Calculated properties

Calculations on a Sc-for-Ga substitution in ZnInGaO<sub>4</sub> in R3m, No. 160 (ordered model, neutral, 1e20 defects/cm³) with HSE06 (partly with r2SCAN force constants) + T-matrix and Boltzmann transport (remark: the same calculation in r2SCAN missed its lab check; the real, disordered material conducts heat much less well) yield a mean phonon-defect scattering rate at 0.5 THz (force-constant perturbation only) of 0.0012 ns⁻¹, a mean phonon-defect scattering rate at 1 THz (force-constant perturbation only) of 0.019 ns⁻¹ and a mean phonon-defect scattering rate at 2 THz (force-constant perturbation only) of 0.47 ns⁻¹.

With RPBE, we obtain for one W atom adsorbed on the Au(111) slab with an applied equibiaxial tensile strain of 3% (remark: not checked against measurements; a lower site may have been missed; the adatom is metastable, as it's lower once it enters or rearranges the surface) a ΔE<sub>hop</sub>, easy direction of 0.184 eV and an energy barrier for the exchange mechanism with a surface atom of 0.004 eV.

With rev-vdW-DF2, we obtain for the cleavage of CCHCHCHC* into CHCHCHC* and C* on Al/Cu-terminated θ-CuAl<sub>2</sub>(101) (remark: not checked against measurements; the surface itself rearranges) a reaction energy E<sub>rxn</sub>, non-interacting separate adsorbates of 0.58 eV.

With rev-vdW-DF2, we obtain for the band of the antisymmetric N-H stretch of hydrogen-bonded NH2 bonded to Ga (one mode per cell) at the reacting site after the step N-H* + SiMe3(NMe2) → N-SiMe3* + HNMe2 on saturated GaN(10-10) with one Ga–NH<sub>2</sub> bond per topmost Ga and one N–H bond per topmost N (1.0 nm² cell) (remark: not checked against measurements; the product may have lower forms) an out-of-plane IR intensity per cell of 3.5 km/mol.

Calculations on CH<sub>3</sub>C(C)CH<sub>3</sub> adsorbed on Al-terminated D023-ZrAl<sub>3</sub>(110) with rev-vdW-DF2 yield a d<sub>min</sub>(C–Al), adsorbate C to surface Al of 1.97 angstrom, a d<sub>min</sub>(C–Zr), adsorbate C to surface Zr of 2.56 angstrom and a r<sub>max</sub>(C–C), adsorbate-internal bonds of 1.51 angstrom.

With r2SCAN molecular dynamics, we obtain for one impact of a neutral 25 eV Ar atom on 4H-SiC(0001), with one H on each top Si atom (incident along the normal, aimed at a point 0.1 Å from the highest Si atom, on a line that passes 0.10 Å from H 1.5 Å above the top and 0.10 Å from Si at the top, slab at 0 K, depths below the host's highest atom, negative above it) (remark: one trajectory, not a mean) a slab KE at t = 217.5 fs of 6.04 eV and a slab KE at t = 257.5 fs of 4.13 eV.

With r2SCAN with HSE06 band edges, we obtain for an Er-for-Zr substitution in monoclinic ZrO<sub>2</sub> (remark: a further charge may be stable; this method missed its lab check) an upper limit of the stable charge-state range of 1 e and a lowest value of q among the stable charge states of -1 e.

With HSE06, we obtain for O interstitial near the Si(001) interface with HfO<sub>2</sub> (6.5 Å into the amorphous HfO2 from interface 1, the upper (001) face of Si against HfO2, bonded to 3 Hf + 1 O at charge 0, bonded to 3 Hf at charge -2) (remark: one site in one model; one charge is only metastable; includes a wider rearrangement of the stack; its depth differs with its charge; this method missed its lab check) a thermodynamic charge-state transition energy (0/-2) from the top of the silicon valence band of -0.97 eV, an energy from the 0/-2 defect level up to the conduction band minimum of silicon of 2.10 eV, a (0/-2) charge transition level above the VBM of amorphous HfO<sub>2</sub> of 1.43 eV and a trap depth below the conduction band of amorphous HfO<sub>2</sub>, 0/-2 transition of 4.13 eV.

With r2SCAN, we obtain for hydrogen interstitial (H_i) in a-In-Al-Zn-O with In:Al:Zn = 3:1:2 (charge -1, with H bonded to In at 1.81 Å, In at 2.20 Å, and 2.45 Å from the nearest O) (remark: a learned potential made the glass; this method's wavenumbers just missed their lab check) a highest-frequency H vibrational mode (harmonic) of 1453 1/cm and a Bader net charge on hydrogen of -0.41 e.

Calculations on an isolated Zn adatom at a close-packed step edge of W(110) with RPBE yield a step-foot site energy referenced to the terrace of -0.439 eV.

With r2SCAN+rVV10//rev-vdW-DF2, we obtain for PF* dissociation to F* and P* on the Al/Ru-terminated RuAl(110) surface (remark: the same calculation in rev-vdW-DF2 missed its lab check; the slab's lower magnetic state isn't used) a barrier height from the adsorbed reactant to the transition state of 0.10 eV.

Calculations on the ligand transfer F* + AlCl(CH3)2 → CH3* + AlFCl(CH3), which hands CH3 to a top Hf atom (originally bonded to 5 F and 3 O) on F-terminated m-HfO<sub>2</sub>(-111) (18.3 F nm⁻²) (1.31 nm² cell) with ωB97M-V//r2SCAN+rVV10 (remark: not checked against measurements; other bonds change too; the starting site has a lower form; the surface is metastable, as it has a lower form) yield a ΔE (most strongly bound state found → separated products) of 1.91 eV.